DFT results

| formula | space group | system | theory | remark | result |
|---|---|---|---|---|---|
| reaction MoHF5* + H* → MoF5* + H2* on the Mo(110) surface | - | - | RPBE//rev-vdW-DF2 | only an estimate, as no saddle converged | activation barrier from the separately adsorbed reactants 1.22 eV |
| theta-Al2O3 | - | magnesium substituting for aluminum (MgAl), energetically preferred configuration in each charge state | HSE06 | the supercell may bias an open shell's anisotropy; not checked against measurements | slope of the formation energy with tensile biaxial strain in the (001) plane (charge +1, Fermi level at the valence band top) -137 meV/%; slope of the formation energy with tensile strain under uniaxial stress along [100] (charge +1, Fermi level at the valence band top) -27 meV/% |
| monoclinic P21/c-phase HfO2 containing Ce on 6.25% of the cation sites, with the dopants filling one cation plane and then the adjacent one, normal to the polar phase's c axis | - | supercell of Hf30Ce2O64, σij = 0 for all components | r2SCAN | not checked against measurements | mean optical permittivity 4.68 |
| gas-phase reaction Al(CH3CH(CH2)CH3)2(CH3O) → Al(CH3CH(CH2)CH3)2 + CH3O | - | - | ωB97M-V//PBE0-D3(BJ) | not checked against measurements | reaction enthalpy at 298 K 490.2 kJ/mol |
| gas-phase dissociative ionization e⁻ + butyrolactone → C4H5O2⁺ (SMILES O=C1[CH]CCO1) (rearranged) + H + 2 e⁻ | - | parent molecule: γ-butyrolactone | B2GP-PLYP-D3(BJ)//ωB97X-D3(BJ) | this method's mean absolute error is over its lab check's limit | thermochemical threshold energy at 0 K 12.43 eV |
| substrate-free ZrO2 film 12 cation layers thick, cut parallel to the (100) plane of the tetragonal P42/nmc crystal | - | orientation given in the axes of a 3.6 × 3.6 × 5.2 Å cell, both faces clean | r2SCAN+rVV10 | not checked against measurements | effective coordination number in cation layer 1 (counted from the surface, mean of both faces) 5.6; effective coordination number in cation layer 2 (counted from the surface, mean of both faces) 6.6; effective coordination number in cation layer 3 (counted from the surface, mean of both faces) 6.1; effective coordination number in cation layer 4 (counted from the surface, mean of both faces) 6.6; effective coordination number in cation layer 5 (counted from the surface, mean of both faces) 6.3; effective coordination number in cation layer 6 (counted from the surface, mean of both faces) 6.6 |
| PdY | Cmcm | r2SCAN cell and atomic positions, with b > c > a | r2SCAN | - | product ρλ of resistivity and mean free path (constant mean free path, along a) 12.2 ×10⁻¹⁶ Ω m²; product ρλ of resistivity and mean free path (constant mean free path, along b) 22.7 ×10⁻¹⁶ Ω m²; product ρλ of resistivity and mean free path (constant mean free path, along c) 8.70 ×10⁻¹⁶ Ω m²; product ρλ of resistivity and mean free path (constant mean free path, from the conductivity's mean over directions) 12.5 ×10⁻¹⁶ Ω m² |
| 5-layer stack of MoS2 in AbA BcB CbC AcA CbC stacking | - | stacking listed bottom to top, anions in uppercase | rev-vdW-DF2 | not checked against measurements | lattice constant (fixed at the lone layer's) 3.163 Å; interlayer binding energy (per interface) 22.69 meV/Å²; electrostatic potential step (vacuum above minus below) -62.9 mV; out-of-plane 2D polarization (positive upward) -0.557 pC/m |
| reaction Ti(NH2)CpCl3* → TiCpCl3* + NH2* on N/Ti-terminated TiN(100) | - | - | harmonic transition-state theory on rev-vdW-DF2 | this method missed its lab check on barriers | log10 of the forward rate constant in s⁻¹ (200 °C) -1.1; log10 of the forward rate constant in s⁻¹ (300 °C) 1.4; log10 of the forward rate constant in s⁻¹ (400 °C) 3.2; log10 of the backward rate constant in s⁻¹ (300 °C, per site at unit coverages) 9.6 |
| ion-pair production in the gas phase (e + Pd(CO)3 → CO⁺ + Pd(CO)2⁻ + e) | - | - | PBE0-D3(BJ)//ωB97X-D3(BJ) | not checked against measurements | thermochemical threshold energy at 0 K 14.12 eV |
| untwisted (0°) bilayer of HfS2 atop ZrS2 with the bottom-to-top stacking sequence AbC BcA | - | stacking sequence read from the bottom up, capital letters denote anions, lattice-matched by strain | HSE06 on r2SCAN+rVV10 geometries | not checked against measurements | calculated band gap 1.86 eV |
| loss of one H atom from adsorbed SiHCl to the Ir(111) surface, leaving SiCl* and H* | - | - | r2SCAN+rVV10//rev-vdW-DF2 | the same calculation in rev-vdW-DF2 missed its lab check; the saddle is mainly another motion than the bond's breaking | activation barrier from the adsorbed reactant 0.23 eV |
| a-InGaZnO4 (cooling rate 270 K/ps) | - | O atom (bonded to 3 In and 1 Ga; 2.74 Å from the defect) at an O vacancy holding one H (charge -1; as H on metal; the missing O was bonded to 2 In and 2 Zn; nearest metals Zn at 1.9 Å, In at 2.0 Å, In at 2.5 Å, Zn at 2.8 Å and In at 3.5 Å) | r2SCAN | such values missed their lab check; a learned potential made the glass; metals trap two of the electrons, and in HSE06 such forms are almost never as stable as charge +1; includes a lasting rearrangement of the glass | quadrupole coupling C_Q of ¹⁷O -3.38 MHz; field-gradient asymmetry η 0.23 |
| free-standing (111) slab of polar orthorhombic (Pca21) HfO2 with 3 cation layers | - | spontaneous polarization along c, (1×2) supercell, 1 O²⁻/90 Å² shifted from the − face to the + face | r2SCAN+rVV10 | not checked against measurements | spacing between cation layers 1 and 2 (counted from the polarization's positive face) 2.956 Å; spacing between cation layers 2 and 3 (counted from the polarization's positive face) 2.931 Å |
| methylated amorphous SiO2 with 2.8 × 10¹⁴ Si-CH3/cm² and 1.4 × 10¹⁴ OH/cm² (SiOCH model) | - | tetrakis(dimethylamido)titanium adsorbed, cell footprint 1.45 nm² | transition-state theory on optB88-vdW//r2SCAN+rVV10 | not checked against measurements; one patch of a glass that a learned potential made; the slab may have a lower form | Arrhenius activation energy of molecular desorption (250 °C) 1.06 eV; log10 of the rate constant of molecular desorption in s⁻¹ (150 °C) 6.7; log10 of the rate constant of molecular desorption in s⁻¹ (250 °C) 9.1; log10 of the rate constant of molecular desorption in s⁻¹ (350 °C) 10.8; log10 of the rate constant of molecular desorption in s⁻¹ (450 °C) 11.9 |
| clean (0001) facet of Ru | - | reaction CoCp(CO)2 → Co(C5H5)(CO)* + CO* (CoCp(CO)2 = dicarbonyl(cyclopentadienyl)cobalt) at a full inhibitor layer of butanethiol (bound by BuSH → C4H9S* + ½ H2; 5.7 per nm²), less one molecule per cell,, cell footprint 1.57 nm² | r2SCAN+rVV10 | not checked against measurements; the inhibitors move aside, over an unknown barrier; the top may be a constrained point on the way into the layer | transition-state energy (relative to the separated reactants) 0.71 eV |